When In2SbGa6Al3P12 (C2, #5) is calculated with PET-OMAD-S (machine-learned potential) (remark: doubtful: the cell and its end members may not have kept one structure), the InGa2AlP4–SbGa2AlP4 mixing energy (Amm2 endmembers as reference) is 3.044 meV atom⁻¹.